Simulation summary

We ran RPBE//rev-vdW-DF2 on the reaction SiH2I2* → SiHI2* + H* on Si-terminated IrSi(011) (axes b < a < c) precovered with 4.4 PF3 per nm² (slab area 1.57 × 10⁻¹⁴ cm² per cell) (remark: the barrier may be too low, as DFT didn't follow the whole path) and found that its apparent activation energy relative to the gas-phase reactant is 2.66 eV.
We ran rev-vdW-DF2 on the reaction Al(CH3)2Cl* → Al(CH3)Cl* + CH3* on Al-terminated θ-CuAl2(001) precovered with 2.2 Me-amd per nm² (1.83 nm² cell, Me-amd: N,N'-dimethylacetamidinate) (remark: this method missed its lab check on clean surfaces' barriers; the layer has a lower arrangement that the search missed; the barrier may be too high, as the path starts above the reactants' lowest state; counts from the reactant's rearranged layer; the top may be too high, as its layer is in a higher form than the reactant's) and found that its apparent activation energy relative to the gas-phase reactant is -0.50 eV.
We ran rev-vdW-DF2 on the reaction Ru(cymene)(tmm)* → Ru(cyclo[C(C(CH3)2)CHCHC(CH3)CHCH])(tmm)* + H* on Ru(0001) precovered with 7.5 O per nm² (1.59 nm² cell, cymene: p-cymene, tmm: trimethylenemethane) (remark: this method missed its lab check on clean surfaces' barriers; the barrier may be too high, as the path starts above the reactants' lowest state; any barrier to entering the layer is left out) and found that its apparent activation energy relative to the gas-phase reactant is -0.33 eV.
When the reaction SiHCl3* → SiHCl2* + Cl* on Si-terminated NiSi2(111) precovered with 8.7 Cl per nm² (1.15 nm² cell) is calculated with optB88-vdW//rev-vdW-DF2 (remark: the same calculation in rev-vdW-DF2 missed its lab check on clean surfaces' barriers; the barrier may be too high, as the path starts above the reactants' lowest state; the surface itself rearranges; the layer rearranges into a higher form than its reference, and a lower one may exist), the apparent activation energy relative to the gas-phase reactant is 2.45 eV.
We ran RPBE//rev-vdW-DF2 on the reaction Mo((CH3)3CN)2(N(CH3)2)2* → Mo((CH3)3CN)(N(CH3)2)2* + (CH3)3CN* on Mo(321) precovered with 3.0 N(CH3)2 per nm² (slab area 1.67 × 10⁻¹⁴ cm² per cell) (remark: the saddle has no imaginary mode on a rigid slab; any barrier to entering the layer is left out) and found that its apparent activation energy relative to the gas-phase reactant is 7.78 eV.
When the reaction Co(CH2CHCH2)(CO)3* → Co(CH2CHCH2)(CO)2* + CO* on Co/Si-terminated CoSi2(110) is calculated with optB88-vdW//rev-vdW-DF2 (remark: the same calculation in rev-vdW-DF2 missed its lab check; DFT didn't follow the whole path), the apparent activation energy relative to the gas-phase reactant is -0.51 eV.
When the reaction Rh(cod)(Cp)* → Rh(cod)* + (Cp)* on Rh(211) precovered with 1.1 (Cp) per nm² (1.78 nm² cell, cod: 1,5-cyclooctadiene) is calculated with rev-vdW-DF2 (remark: this method missed its lab check on clean surfaces' barriers), the apparent activation energy relative to the gas-phase reactant is -2.38 eV and the transition-state destabilisation relative to the clean surface, both energies referenced to the gas (positive = less stable) is 0.55 eV.
We ran rev-vdW-DF2 on the reaction ScCl3* → ScCl2* + Cl* on Al/Sc-terminated Al3Sc(111) precovered with 8.6 CH3 per nm² (1.16 nm² cell) (remark: this method missed its lab check on clean surfaces' barriers; any barrier to entering the layer is left out; only an estimate, as no saddle converged) and found that its apparent activation energy relative to the gas-phase reactant is 0.21 eV.